DFT results

When orthorhombic BaMgSn (Pnma) (300 K) is calculated with DFT (r2SCAN), the κph is 2.3 W/m-K, the monoisotopic lattice thermal conductivity is 2.4 W/m-K, the lattice thermal conductivity including grain-boundary scattering (100 nm grains) is 1.6 W/m-K, the lattice thermal diffusivity is 1.9 mm²/s, the CV is 1.23 MJ/(m³ K) and the anharmonic phonon linewidth as a percentage of phonon frequency (weighted by heat capacity) is 1.3. We ran r2SCAN+rVV10 on SrCaAs2 (P-62m) (at 300 K) and found that its κph is 4.2 W/m-K, its monoisotopic lattice thermal conductivity is 4.2 W/m-K, its lattice thermal conductivity including grain-boundary scattering (100 nm grains) is 2.6 W/m-K, its lattice thermal diffusivity is 3.0 mm²/s, its CV is 1.40 MJ/(m³ K) and its anharmonic phonon linewidth as a percentage of phonon frequency (weighted by heat capacity) is 1.6. We ran DFT (r2SCAN) on rhombohedral Ca₂ZrSnO₆ (R3) (600 K) and found that its lattice thermal conductivity κL in the a direction is 4.1 W/m-K, its lattice thermal conductivity along the b axis is 4.1 W/m-K and its c-axis phonon thermal conductivity kph is 3.7 W/m-K. When monoclinic AsSe₂ (C2) (300 K) is calculated with r2SCAN+rVV10, the κph is 1.0 W/m-K, the monoisotopic lattice thermal conductivity is 1.0 W/m-K, the lattice thermal conductivity including grain-boundary scattering (100 nm grains) is 0.84 W/m-K, the lattice thermal diffusivity is 0.68 mm²/s, the CV is 1.49 MJ/(m³ K) and the anharmonic phonon linewidth as a percentage of phonon frequency (weighted by heat capacity) is 2.3. When monoclinic lanthanum dititanate (C2/m) (300 K) is calculated with DFT (r2SCAN), the lattice thermal conductivity κL in the a direction is 5.2 W/m-K, the lattice thermal conductivity along the b axis is 2.7 W/m-K and the c-axis phonon thermal conductivity kph is 3.5 W/m-K. We ran DFT (r2SCAN) on YCuO3 (Pbcm) (at 600 K) and found that its lattice thermal conductivity κL in the a direction is 4.1 W/m-K, its lattice thermal conductivity along the b axis is 4.1 W/m-K and its c-axis phonon thermal conductivity kph is 6.9 W/m-K. When half-Heusler HfRhSb (600 K) is calculated with DFT (r2SCAN), the κph is 8.9 W/m-K, the monoisotopic lattice thermal conductivity is 9.0 W/m-K, the lattice thermal conductivity including grain-boundary scattering (100 nm grains) is 6.2 W/m-K, the lattice thermal diffusivity is 4.5 mm²/s, the CV is 2.00 MJ/(m³ K) and the anharmonic phonon linewidth as a percentage of phonon frequency (weighted by heat capacity) is 1.0. We ran DFT (r2SCAN) on trigonal BaSiTeO₆ (P-31c) (300 K) and found that its lattice thermal conductivity κL in the a direction is 10 W/m-K, its lattice thermal conductivity along the b axis is 10 W/m-K and its c-axis phonon thermal conductivity kph is 4.9 W/m-K. When trigonal CaSb₄Te₇ (P-3m1) (300 K) is calculated with r2SCAN+rVV10, the κph is 1.4 W/m-K, the monoisotopic lattice thermal conductivity is 1.4 W/m-K, the lattice thermal conductivity including grain-boundary scattering (100 nm grains) is 1.2 W/m-K, the lattice thermal diffusivity is 1.2 mm²/s, the CV is 1.23 MJ/(m³ K) and the anharmonic phonon linewidth as a percentage of phonon frequency (weighted by heat capacity) is 2.5. When orthorhombic K₂CuNbSe₄ (Fddd) (300 K) is calculated with r2SCAN+rVV10, the κph is 0.68 W/m-K, the monoisotopic lattice thermal conductivity is 0.68 W/m-K, the lattice thermal conductivity including grain-boundary scattering (100 nm grains) is 0.60 W/m-K, the lattice thermal diffusivity is 0.49 mm²/s, the CV is 1.39 MJ/(m³ K) and the anharmonic phonon linewidth as a percentage of phonon frequency (weighted by heat capacity) is 5.5. We ran r2SCAN+rVV10 on orthorhombic BaSrMgBi₂ (Cmc2₁) (300 K) and found that its lattice thermal conductivity κL in the a direction is 2.2 W/m-K, its lattice thermal conductivity along the b axis is 1.3 W/m-K and its c-axis phonon thermal conductivity kph is 1.2 W/m-K. When monoclinic Pt₂CrSe₆ (C2/m) (300 K) is calculated with r2SCAN+rVV10 (remark: metallic, and in good metals electrons carry most of the heat; the lattice part leaves out scattering by electrons, so may be too high), the κph is 9.4 W/m-K, the monoisotopic lattice thermal conductivity is 9.6 W/m-K, the lattice thermal conductivity including grain-boundary scattering (100 nm grains) is 6.0 W/m-K, the lattice thermal diffusivity is 5.2 mm²/s, the CV is 1.81 MJ/(m³ K) and the anharmonic phonon linewidth as a percentage of phonon frequency (weighted by heat capacity) is 0.70. We ran DFT (r2SCAN) on β-zinc tetraborate (300 K) and found that its lattice thermal conductivity κL in the a direction is 21 W/m-K, its lattice thermal conductivity along the b axis is 25 W/m-K and its c-axis phonon thermal conductivity kph is 25 W/m-K. When Ba2MgAsP (Cmc21) (at 600 K) is calculated with r2SCAN+rVV10, the κph is 1.2 W/m-K, the monoisotopic lattice thermal conductivity is 1.2 W/m-K, the lattice thermal conductivity including grain-boundary scattering (100 nm grains) is 0.96 W/m-K, the lattice thermal diffusivity is 0.94 mm²/s, the CV is 1.31 MJ/(m³ K) and the anharmonic phonon linewidth as a percentage of phonon frequency (weighted by heat capacity) is 4.1. When rhombohedral Rb₄LaCe₃S₈ (R-3m) (600 K) is calculated with r2SCAN+rVV10, the κph is 1.7 W/m-K, the monoisotopic lattice thermal conductivity is 1.7 W/m-K, the lattice thermal conductivity including grain-boundary scattering (100 nm grains) is 1.4 W/m-K, the lattice thermal diffusivity is 1.3 mm²/s, the CV is 1.37 MJ/(m³ K) and the anharmonic phonon linewidth as a percentage of phonon frequency (weighted by heat capacity) is 4.4. When tetragonal Ba₂CuTeO₆ (I4/mmm) (300 K) is calculated with DFT (r2SCAN), the lattice thermal conductivity κL in the a direction is 4.5 W/m-K, the lattice thermal conductivity along the b axis is 4.5 W/m-K and the c-axis phonon thermal conductivity kph is 2.3 W/m-K. We ran DFT (r2SCAN) on trigonal Ga₄Al₂O₉ (P-3c1) (300 K) and found that its lattice thermal conductivity κL in the a direction is 11 W/m-K, its lattice thermal conductivity along the b axis is 11 W/m-K and its c-axis phonon thermal conductivity kph is 15 W/m-K. When RhPS4 (P-1) (at 600 K) is calculated with r2SCAN+rVV10, the lattice thermal conductivity κL in the a direction is 11 W/m-K, the lattice thermal conductivity along the b axis is 0.69 W/m-K and the c-axis phonon thermal conductivity kph is 0.89 W/m-K. When monoclinic BaSrSiS₄ (P2₁/m) (300 K) is calculated with r2SCAN+rVV10, the κph is 0.69 W/m-K, the monoisotopic lattice thermal conductivity is 0.71 W/m-K, the lattice thermal conductivity including grain-boundary scattering (100 nm grains) is 0.60 W/m-K, the lattice thermal diffusivity is 0.48 mm²/s, the CV is 1.45 MJ/(m³ K) and the anharmonic phonon linewidth as a percentage of phonon frequency (weighted by heat capacity) is 7.1. When cubic Ca₃AsBr₃ (Pm-3m) (300 K) is calculated with r2SCAN+rVV10, the κph is 2.4 W/m-K, the monoisotopic lattice thermal conductivity is 2.4 W/m-K, the lattice thermal conductivity including grain-boundary scattering (100 nm grains) is 2.1 W/m-K, the lattice thermal diffusivity is 1.8 mm²/s, the CV is 1.36 MJ/(m³ K) and the anharmonic phonon linewidth as a percentage of phonon frequency (weighted by heat capacity) is 3.8. When Sr3Cu2O5 (Immm) (at 300 K) is calculated with DFT (r2SCAN), the lattice thermal conductivity κL in the a direction is 6.1 W/m-K, the lattice thermal conductivity along the b axis is 9.2 W/m-K and the c-axis phonon thermal conductivity kph is 6.7 W/m-K. When monoclinic IrBiP (P2₁/c) (300 K) is calculated with DFT (r2SCAN), the κph is 22 W/m-K, the monoisotopic lattice thermal conductivity is 22 W/m-K, the lattice thermal conductivity including grain-boundary scattering (100 nm grains) is 8.9 W/m-K, the lattice thermal diffusivity is 11 mm²/s, the CV is 1.90 MJ/(m³ K) and the anharmonic phonon linewidth as a percentage of phonon frequency (weighted by heat capacity) is 0.49. When monoclinic CuMg(SeO₃)₂ (C2/m) (600 K) is calculated with DFT (r2SCAN), the κph is 4.3 W/m-K, the monoisotopic lattice thermal conductivity is 4.3 W/m-K, the lattice thermal conductivity including grain-boundary scattering (100 nm grains) is 3.3 W/m-K, the lattice thermal diffusivity is 1.5 mm²/s, the CV is 2.80 MJ/(m³ K) and the anharmonic phonon linewidth as a percentage of phonon frequency (weighted by heat capacity) is 4.5. We ran r2SCAN+rVV10 on NaLi2AcBi2 (P-3m1) (at 600 K) and found that its lattice thermal conductivity κL in the a direction is 2.1 W/m-K, its lattice thermal conductivity along the b axis is 2.1 W/m-K and its c-axis phonon thermal conductivity kph is 1.5 W/m-K.